Q: What does HSE06 give for N on O's site near the interface of amorphous Al2O3 on amorphous InGaZnO4 (0.4 Å into the amorphous Al2O3 from interface 2, at a site bonded to 2 Al + 2 In) (remark: one site in one model; a metastable level; includes a wider rearrangement of the stack; this method missed its lab check)?
A: The +2/+1 CTL referenced to the VBM of amorphous InGaZnO4 is 2.13 eV, the (+2/+1) charge transition level below the CBM of amorphous InGaZnO4 is 0.49 eV, the +2/+1 CTL referenced to the VBM of amorphous Al2O3 is 1.99 eV, the (+2/+1) charge transition level below the CBM of amorphous Al2O3 is 3.45 eV, the +1/0 CTL referenced to the VBM of amorphous InGaZnO4 is 2.09 eV and the (+1/0) charge transition level below the CBM of amorphous InGaZnO4 is 0.53 eV.

Task: estimate the TASK result for C-for-O substitution with extra F near the interface of a-SiO2 capping a-InGaZnO4 (model 2) (1.9 Å deep in a-InGaZnO4, measured from interface 1) (remark: one site in one model; one charge is only metastable; the glass itself may hold the carrier; includes a wider rearrangement of the stack; an unsure charge correction; its depth differs with its charge; the same calculation in HSE06 missed its lab check).
Answer: +5/+3 CTL referenced to the VBM of amorphous InGaZnO4 2.93 eV